Crystal & System & Theory & Remark & Result \\
\hline
NO on the Al/Co-terminated (110) surface of CoAl & - & optB88-vdW//rev-vdW-DF2 & the same calculation in rev-vdW-DF2 missed its lab check & adsorption energy (negative if bound) -2.62 eV; formation energy (against NH3(g), H2O(g) and H2(g)) 1.47 eV \\
OH on clean GaN(10-10) & molecularly adsorbed at 1.01 per nm² & r²SCAN+rVV10 & not checked against measurements & adsorption energy (negative if bound) -2.91 eV \\
(di-sec-butylamino)silane adsorbed on α-cristobalite SiO2(101) with 4.9 single silanols per nm² & molecularly adsorbed at 0.61 per nm² & ωB97M-V//r²SCAN+rVV10 & the same calculation in r2SCAN+rVV10 missed its lab check & adsorption energy (negative if bound) -0.79 eV \\
GeH4 on the 2×1 reconstructed Si(100) surface terminated by one F per dimer atom & molecularly adsorbed at 0.85 per nm² & RPBE-D3//r²SCAN+rVV10 & not checked against measurements & adsorption energy (negative if bound) -0.17 eV \\
adsorbed WBr4 on W(110) & - & r²SCAN+rVV10//rev-vdW-DF2 & the same calculation in rev-vdW-DF2 missed its lab check; some starts fell apart, so it may be short-lived & adsorption energy (negative if bound) -6.17 eV; formation energy (against W(s), HBr(g) and H2(g)) -6.56 eV \\
N2H4 adsorbed on O-precovered Ru(0001) with 5.9 O atoms per nm² & 1.02 nm² surface supercell & rev-vdW-DF2 & this method missed its lab check on clean surfaces & adsorption energy (negative if bound) -1.72 eV; change in adsorption energy from the clean surface (positive if weaker) 0.01 eV \\
MgCp2 adsorbed on bare anatase TiO2(101) & molecularly adsorbed at 0.86 per nm² & r²SCAN+rVV10 & not checked against measurements; partly dissociated, with a bond stretched by over 18% & adsorption energy (negative if bound) -1.27 eV \\
SiH2I2 adsorbed on Si0.5Ge0.5(100)-(2×1), with one H on each dimer atom & coverage 0.82 per nm², intact & HSE06-D3//r²SCAN+rVV10 & not checked against measurements; one random arrangement of the alloy & adsorption energy (negative if bound) -0.66 eV \\
MoF6 adsorbed on Mo(110) precovered with 7.1 F per nm² & 1.12 nm² cell & r²SCAN+rVV10//rev-vdW-DF2 & the same calculation in rev-vdW-DF2 missed its lab check on clean surfaces; the layer rearranges into a higher form than its reference, and a lower one may exist; an adsorbed state may be short-lived & adsorption energy (negative if bound) -2.93 eV; change in adsorption energy from the clean surface (positive if weaker) 0.44 eV \\
adsorbed OH on a fluorinated α-Al2O3 (0001) surface carrying 15.3 bridging F atoms per nm² & molecularly adsorbed at 0.73 per nm² & r²SCAN+rVV10 & not checked against measurements & adsorption energy (negative if bound) -0.15 eV \\
atomic iodine adsorbed on Al-terminated RuAl(100) & - & optB88-vdW//rev-vdW-DF2 & the same calculation in rev-vdW-DF2 missed its lab check & adsorption energy (negative if bound) -3.16 eV; formation energy (against HI(g) and H2(g)) -2.08 eV \\
AlMe3 adsorbed on β-Si3N4(0001) with 6.0 F and 6.0 NH per nm² & coverage 0.67 per nm², intact & RPA+rSE@PBEsol//r²SCAN+rVV10 & not checked against measurements; counts from the monomer, though the vapour can be largely dimers; at best metastable, as a reacted form is lower in r2SCAN+rVV10 & adsorption energy (negative if bound) -0.66 eV \\
B2H6 on the (001) face of fluorinated monoclinic HfO2 with 7.6 bridging F/nm² & molecularly adsorbed at 0.95 per nm² & rev-vdW-DF2//r²SCAN+rVV10 & not checked against measurements; one of several forms of this termination; the surface is metastable, as it has a lower form; at best metastable, as a reacted form is lower in r2SCAN+rVV10 & adsorption energy (negative if bound) -0.45 eV \\
TiF4 on clean NiAl(110) & molecularly adsorbed at 1.08 per nm² & vdW-DF2 & the same calculation in r2SCAN+rVV10 missed its lab check & adsorption energy (negative if bound) -1.00 eV \\
atomic F adsorbed on Si-terminated hexagonal MoSi2(10-11) & - & r²SCAN+rVV10//rev-vdW-DF2 & the same calculation in rev-vdW-DF2 missed its lab check & adsorption energy (negative if bound) -5.02 eV; formation energy (against HF(g) and H2(g)) -1.35 eV \\
benzene adsorbed on bare β-Mo2N(001) & molecularly adsorbed at 0.69 per nm² & vdW-DF2 & the same calculation in r2SCAN+rVV10 missed its lab check; the surface is metastable, as it has a lower form & adsorption energy (negative if bound) -1.13 eV \\
SiH3OC(CH3)(CHC(CH3)(O)) adsorbed on Ni(111) & - & RPBE//rev-vdW-DF2 & the same calculation in rev-vdW-DF2 missed its lab check; a lower, chelated state may have been missed; some starts fell apart, so it may be short-lived & adsorption energy (negative if bound) 0.10 eV; formation energy (against CH4(g), H2O(g), SiH4(g) and H2(g)) 6.31 eV \\
hexafluorobutadiene adsorbed on hydroxylated hexagonal La2O3(0001), with 10.0 OH per nm² & molecularly adsorbed at 0.83 per nm² & HSE06-D3//r²SCAN+rVV10 & not checked against measurements; one of several forms of this termination; the surface is metastable, as it has a lower form; a bond of the surface opens & adsorption energy (negative if bound) -1.66 eV \\
Si-terminated IrSi(011) slab (axes b < a < c) carrying adsorbed Si3H8 & - & r²SCAN+rVV10//rev-vdW-DF2 & the same calculation in rev-vdW-DF2 missed its lab check; some starts fell apart, so it may be short-lived & adsorption energy (negative if bound) -0.70 eV; formation energy (against SiH4(g) and H2(g)) -0.51 eV \\
RhCp(CO)2 adsorbed on Rh(211) & - & r²SCAN+rVV10//rev-vdW-DF2 & the same calculation in rev-vdW-DF2 missed its lab check; a bond is so stretched that an adsorbate may be little more than its pieces; the slab's lower magnetic state isn't used & adsorption energy (negative if bound) -5.38 eV; formation energy (against Rh(s), CH4(g), H2O(g) and H2(g)) 6.06 eV \\
HF on clean In0.5Ga0.5As(110) & molecularly adsorbed at 0.69 per nm² & RPA+rSE@PBEsol//r²SCAN+rVV10 & not checked against measurements; the alloy is an ordered stand-in & adsorption energy (negative if bound) -0.55 eV \\
SiH3Cl on unpassivated CoSi2(111), Si-Co-Si trilayer-terminated & molecularly adsorbed at 0.91 per nm² & rev-vdW-DF2 & not checked against measurements; at best metastable, as a reacted form is lower in r2SCAN+rVV10 & adsorption energy (negative if bound) -0.28 eV \\
HCl adsorbed on hydroxylated rutile SnO2(110), with 4.7 terminal OH and 4.7 bridging OH per nm² & coverage 0.78 per nm², intact & rev-vdW-DF2//r²SCAN+rVV10 & not checked against measurements; depends on the slab's thickness; at best metastable, as a reacted form is lower in r2SCAN+rVV10 & adsorption energy (negative if bound) -0.47 eV \\
HCl on 4H-SiC(000-1) terminated by one H atom per surface C atom & molecularly adsorbed at 1.02 per nm² & RPA+rSE@PBEsol//r²SCAN+rVV10 & not checked against measurements & adsorption energy (negative if bound) -0.16 eV \\
HfCl4 adsorbate on bixbyite In2O3(111) bearing 3.4 bridging F per nm² from fluorination & molecularly adsorbed at 0.56 per nm² & RPA+rSE@PBEsol//r²SCAN+rVV10 & not checked against measurements; a bond of the surface opens & adsorption energy (negative if bound) -2.72 eV \\
Ti(NEtMe)4 adsorbed on bare Cu(111) & molecularly adsorbed at 0.67 per nm² & rev-vdW-DF2 & the same calculation in r2SCAN+rVV10 missed its lab check & adsorption energy (negative if bound) -1.10 eV \\
AlMe3 adsorbed on hydroxylated bixbyite Y2O3(111), with 3.1 bridging OH per nm² & coverage 0.52 per nm², intact & RPBE-D3//r²SCAN+rVV10 & not checked against measurements; counts from the monomer, though the vapour can be largely dimers & adsorption energy (negative if bound) -2.34 eV \\
atomic Br adsorbed on N/Ti-terminated TiN(100) & - & r²SCAN+rVV10//rev-vdW-DF2 & the same calculation in rev-vdW-DF2 missed its lab check & adsorption energy (negative if bound) -3.76 eV; formation energy (against HBr(g) and H2(g)) -2.07 eV \\
SiMe4 adsorbed on bare Cu2O(111) & coverage 0.81 per nm², intact & r²SCAN+rVV10 & not checked against measurements & adsorption energy (negative if bound) -0.81 eV \\